Simulation summary

Within HSE06, lithium on the gallium site in GaN (charge +1, spin 3/2, about Cs symmetry, nucleus: Ga with 4 N at 1.93 to 1.96 Å, 1.96 Å from the atom with the most spin, mean of 2 alike) (remark: a lower, rearranged state exists; the ground state is unsure; the isotropic part lacks core polarization) is found to have a ⁶⁹Ga principal hyperfine coupling constant (smallest in magnitude) of -32.4 MHz, a ⁶⁹Ga principal hyperfine coupling constant (second largest in magnitude) of -34.2 MHz and a largest-magnitude principal value of the ⁶⁹Ga hyperfine tensor of -34.5 MHz.

A missing oxygen atom adjacent to nitrogen on the oxygen site in monoclinic Ga2O3 (charge +2, spin 1/2, on the O site with 4 Ga at a mean 2.01 Å and the O site with 3 Ga at a mean 1.87 Å, about C1 symmetry, nucleus: Ga with 3 O at 1.84 to 1.87 Å and 1 N at 1.89 Å, 1.89 Å from the atom with the most spin) was studied in HSE06 (remark: the isotropic part lacks core polarization), where its ⁶⁹Ga principal hyperfine coupling constant (smallest in magnitude) equals -115 MHz, its ⁶⁹Ga principal hyperfine coupling constant (second largest in magnitude) equals -123 MHz and its largest-magnitude principal value of the ⁶⁹Ga hyperfine tensor equals -125 MHz.

A vacancy of As in zinc-blende GaAs in F-43m (charge 0, spin 1/2, about Cs symmetry, nucleus: Ga with 3 As at 2.48 to 2.49 Å, with the most spin) was studied in HSE06 (remark: this charge is never the stable one; the isotropic part lacks core polarization), where its ⁶⁹Ga principal hyperfine coupling constant (smallest in magnitude) equals 2025 MHz, its ⁶⁹Ga principal hyperfine coupling constant (second largest in magnitude) equals 2026 MHz and its largest-magnitude principal value of the ⁶⁹Ga hyperfine tensor equals 2234 MHz.

Within HSE06, Ga on Zn's site next to N on O's site in InGaZnO4 in P2/m (Ga and Zn ordered in rows, charge +1, spin 1/2, on the O site with 2 Ga and 2 Zn at a mean 2.03 Å, about Cs symmetry, nucleus: Ga with 3 O at 1.86 to 1.91 Å and 1 N at 1.93 Å, part of the defect, 1.93 Å from the atom with the most spin) (remark: the isotropic part lacks core polarization) is found to have a ⁶⁹Ga principal hyperfine coupling constant (smallest in magnitude) of -119 MHz, a ⁶⁹Ga principal hyperfine coupling constant (second largest in magnitude) of -123 MHz and a largest-magnitude principal value of the ⁶⁹Ga hyperfine tensor of -125 MHz.